| crystal | symmetry | case | theory | remark | result | measured |
|---|---|---|---|---|---|---|
| Ga$_{2}$TeSe | - | freestanding sheet | DFT-r2SCAN | doubtful | CBM depth below vacuum 4.04 eV | - |
| Cs2Pt | P63/mmc | - | MACE-MPA-0 (machine-learned potential) | - | mean atomic volume 42.1 Å3/atom | - |
| Se | C2/m | at 1 GPa | DFT-PBE | - | average electron speed at the Fermi level 5.717 10⁵ m/s | - |
| CrFeO$_{3}$ | R3c | - | DFT-HSE06 | - | total magnetic moment per atom 0.00 μ_B/atom | - |
| Cu$_{5}$Zn | P-3m1 | +2.4% biaxial strain in the (11-20) plane, other dimensions held | MACE-MPA-0 (machine-learned potential) | - | total energy per atom referenced to zero strain 11.72 meV atom⁻¹; mean biaxial stress (tension positive) 5.948 GPa | - |
| SnGeS$_{4}$ | - | freestanding sheet | HSE06@PBE | - | CBM depth below vacuum 5.38 eV | - |
| T′-phase La$_{2}$CuO$_{4}$ | - | +1.2% uniaxial strain along [110] | DFT-PBEsol | doubtful | electronic density of states near the Fermi level (within about 0.2 eV) 0.126 states/eV per atom; longitudinal stress in uniaxial tension (+) or compression (−) 3.018 GPa | - |
| BSb | - | freestanding sheet | HSE06@PBE | - | calculated E$_{gap}$ 0.61 eV | - |
| ZrSnS$_{4}$ | - | freestanding sheet | DFT (LDA) | - | CBM depth below vacuum 6.49 eV | - |
| CoNiGeSi | P2$_{1}$ | -3% biaxial strain in the (010) plane | DFT-PBE | - | electronic density of states near the Fermi level (within about 0.2 eV) 0.458 states/eV per atom | - |
| Hf$_{3}$ZrO$_{8}$ | Pmm2 | at 4 GPa | DFT-PBEsol | - | unit-cell parameter a 3.553 Å; unit-cell edge length b 7.106 Å; unit-cell edge length c 5.120 Å; D$_{calc}$ 9.693 g cm⁻³; average nearest-neighbor distance 2.062 Å; d$_{min}$(Hf–first shell) 2.060 Å | - |
| BP | P-6m2 | -2% biaxial strain in the (0001) plane | DFT-r2SCAN | doubtful: the k-points may have missed a band edge, or a crossing of bands | calculated E$_{gap}$ 0.76 eV | unstrained BP (F-43m): band gap 2.0 eV (298 K) |